Calculations on a freestanding (001)-oriented monoclinic ZrO2 (P21/c) thin film with a thickness of 6 cation layers (2×1 cell, bare, doped with 1 Be for Zr and 1 O vacancy per 54 Å² cell, dopants in the second cation layer) with one-shot HSE06 on r2SCAN+rVV10 orbitals and geometries (remark: the same calculation in r2SCAN+rVV10 missed its lab check; the doped film is only metastable with the dopants in the middle) yield a ΔE_seg(Be) relative to the middle of the film, < 0 if favorable of -0.723 eV per Be.